| Compound | Symmetry | System | Theory | Computed min. direct gap [eV] |
|---|---|---|---|---|
| Ce2CdSnO6 | R3 | - | r²SCANh | 1.496 |
| Ge2HfTiO6 | P4/mmm | on the lattice of Sn2HfTiO6 | HSE06 | 2.762 |
| thallium gallium telluride (TlGaTe2) | - | sheet, uniaxial ΔL/L0 = -1.5% along the in-plane direction orthogonal to a shortest lattice vector | PBEsol | 0.611 |
| indium telluride (InTe) | - | sheet, biaxial strain ε∥ = +0.5% | PBEsol | 1.631 |